First-principles data

Calculations on the reaction MoCl5 → MoCl4* + Cl* at a full inhibitor layer of 1-octanethiol (bound by OctSH → C8H17S* + ½ H2; 5.9 per nm²) on bare (110) face of molybdenum (1.54 nm² supercell, gas pressure 10 Pa) with transition-state theory on optB88-vdW//r2SCAN+rVV10 (remark: not checked against measurements; from a constrained structure, not a true saddle; the adsorbed precursor is ionized, so this holds only at about one per cell; the final products' energy is unknown; the top may be a constrained point on the way into the layer; with estimated vibrations) yield a log10 of the net turnover frequency in s⁻¹ at 250 °C, neglecting competing reactions of -27.8, a log10 of the net turnover frequency in s⁻¹ at 400 °C, neglecting competing reactions of -21.8 and a log10 of the net turnover frequency in s⁻¹ at 550 °C, neglecting competing reactions of -18.0.
With transition-state theory on r2SCAN+rVV10, we obtain for the reaction C4H12NSi* + H2O → C4H13NOSi + H* at a full inhibitor layer of bis(dimethylamino)dimethylsilane (bound by SiMe2(NMe2)2 + H* → SiC4H12N* + C2H7N; 1.8 per nm²) on a-Al2O3 with an OH site density of 7.2 sites/nm² (1.11 nm² supercell, gas pressure 10 Pa) (remark: this method missed its lab check on layers' densities and losses; a higher saddle may lie on the way; one patch of a glass that a learned potential made; the slab has a lower form; with estimated vibrations) a log10 of the net turnover frequency in s⁻¹ at 150 °C, neglecting competing reactions of -13.0, a log10 of the net turnover frequency in s⁻¹ at 250 °C, neglecting competing reactions of -10.4, a log10 of the net turnover frequency in s⁻¹ at 350 °C, neglecting competing reactions of -8.6 and a log10 of the net turnover frequency in s⁻¹ at 450 °C, neglecting competing reactions of -7.4.
Calculations on the reaction O-H* + RuO4 → O-RuO3(OH)* at a full inhibitor layer of butyltrihydroxysilane (bound by Si(nBu)(OH)3 + H* → SiC4H11O2* + H2O; 2.8 per nm²) on a-SiO2 with an OH site density of 4.1 sites/nm² (1.45 nm² supercell, gas pressure 10 Pa) with transition-state theory on r2SCAN+rVV10 (remark: not checked against measurements; one patch of a glass that a learned potential made; the product can fall back, so it assumes a further step that takes 1 s; the slab has a lower form; with estimated vibrations) yield a log10 of the net turnover frequency in s⁻¹ at 150 °C, neglecting competing reactions of -22.2, a log10 of the net turnover frequency in s⁻¹ at 250 °C, neglecting competing reactions of -20.3 and a log10 of the net turnover frequency in s⁻¹ at 350 °C, neglecting competing reactions of -19.0.
With transition-state theory on r2SCAN+rVV10, we obtain for the reaction O-H* + HfCp(NMe2)3 → O-Hf(C5H5)(NMe2)2* + HNMe2 (HfCp(NMe2)3 = (cyclopentadienyl)tris(dimethylamido)hafnium) at a full inhibitor layer of hexafluoroacetylacetone (enol) (bound by Hhfac + OH* → C5HO2F6* + H2O; 2.5 per nm²), less one molecule per cell, on a-HfO2 with an OH site density of 6.7 sites/nm² (1.19 nm² supercell, gas pressure 10 Pa) (remark: not checked against measurements; from a constrained structure, not a true saddle; one patch of a glass that a learned potential made; the reference layer relaxed to a lower form; with estimated vibrations) a log10 of the net turnover frequency in s⁻¹ at 150 °C, neglecting competing reactions of -5.3, a log10 of the net turnover frequency in s⁻¹ at 250 °C, neglecting competing reactions of -5.7 and a log10 of the net turnover frequency in s⁻¹ at 350 °C, neglecting competing reactions of -5.9.
With transition-state theory on optB88-vdW//r2SCAN+rVV10, we obtain for the reaction Ru(tmm)(CO)3 → C7H5O3Ru* + H* (by C-H scission; Ru(tmm)(CO)3 = tricarbonyl(trimethylenemethane)ruthenium) at a full inhibitor layer of (dimethylamino)trimethylsilane (bound by SiMe3(NMe2) → SiC5H14N* + ½ H2; 2.0 per nm²), less one molecule per cell, on bare (110) face of tungsten (1.48 nm² supercell, gas pressure 10 Pa) (remark: not checked against measurements; with estimated vibrations) a log10 of the net turnover frequency in s⁻¹ at 150 °C, neglecting competing reactions of 4.2, a log10 of the net turnover frequency in s⁻¹ at 250 °C, neglecting competing reactions of 4.2 and a log10 of the net turnover frequency in s⁻¹ at 350 °C, neglecting competing reactions of 4.1.
With transition-state theory on optB88-vdW//r2SCAN+rVV10, we obtain for the reaction RuCp2 → C10H9Ru* + H* (by C-H scission, on the surface's metal atoms; RuCp2 = bis(cyclopentadienyl)ruthenium) at a full inhibitor layer of butanal (bound by butanal → C4H7O* + ½ H2; 5.6 per nm²) on bare TiN(100) slab (1.78 nm² supercell, gas pressure 10 Pa) (remark: not checked against measurements; from a constrained structure, not a true saddle; the final products' energy is unknown; with estimated vibrations) a log10 of the net turnover frequency in s⁻¹ at 150 °C, neglecting competing reactions of -57.9, a log10 of the net turnover frequency in s⁻¹ at 250 °C, neglecting competing reactions of -46.8 and a log10 of the net turnover frequency in s⁻¹ at 350 °C, neglecting competing reactions of -39.2.
Calculations on the reaction N-H* + Hf(MeCp)2Me2 → N-Hf(MeCp)2Me* + CH4 (Hf(MeCp)2Me2 = dimethylbis(methylcyclopentadienyl)hafnium) at a full inhibitor layer of acetic acid (bound by AcOH + NH2* → C2H3O2* + NH3; 4.3 per nm²), less one molecule per cell, on amorphous Si3N4 with 4.3 NH2 and 4.3 NH per nm² (1.16 nm² cell, gas at 10 Pa) with transition-state theory on rev-vdW-DF2//r2SCAN+rVV10 (remark: not checked against measurements; crowded by its periodic images; its edge-sharing tetrahedra may be unusually reactive; one patch of a glass that a learned potential made; the slab has a lower form; with estimated vibrations) yield a log10 of the net turnover frequency in s⁻¹ at 150 °C, neglecting competing reactions of -15.2, a log10 of the net turnover frequency in s⁻¹ at 250 °C, neglecting competing reactions of -12.8 and a log10 of the net turnover frequency in s⁻¹ at 350 °C, neglecting competing reactions of -11.2.
With transition-state theory on rev-vdW-DF2//r2SCAN+rVV10, we obtain for the reaction Ru(EtCp)(NC4H4) → Ru(EtCp)* + NC4H4* (Ru(EtCp)(NC4H4) = (ethylcyclopentadienyl)(pyrrolyl)ruthenium) at a full inhibitor layer of acetic acid (bound by AcOH → C2H3O2* + ½ H2; 7.6 per nm²) on bare Ru(0001) (1.57 nm² cell, gas at 10 Pa) (remark: not checked against measurements; a structure isn't fully relaxed; a surface atom is drawn up, over an unknown barrier; from a constrained structure, not a true saddle; its electronic state is in doubt; the final products' energy is unknown; the inhibitors move aside, over an unknown barrier; with estimated vibrations) a log10 of the net turnover frequency in s⁻¹ at 150 °C, neglecting competing reactions of -92.4, a log10 of the net turnover frequency in s⁻¹ at 250 °C, neglecting competing reactions of -75.0 and a log10 of the net turnover frequency in s⁻¹ at 350 °C, neglecting competing reactions of -63.1.
Calculations on the reaction [C8H17S]* + HfCp(NMe2)3 → NMe2* + [C8H17S]Hf(C5H5)(NMe2)2 (HfCp(NMe2)3 = (cyclopentadienyl)tris(dimethylamido)hafnium) at a full inhibitor layer of 1-octanethiol (bound by OctSH → C8H17S* + ½ H2; 6.1 per nm²), less one molecule per cell, on bare Cu(111) (1.48 nm² cell, gas at 10 Pa) with transition-state theory on optB88-vdW//r2SCAN+rVV10 (remark: not checked against measurements; a lower path may exist; from a constrained structure, not a true saddle; the final products' energy is unknown; with estimated vibrations) yield a log10 of the net turnover frequency in s⁻¹ at 150 °C, neglecting competing reactions of -70.9, a log10 of the net turnover frequency in s⁻¹ at 250 °C, neglecting competing reactions of -57.8 and a log10 of the net turnover frequency in s⁻¹ at 350 °C, neglecting competing reactions of -48.9.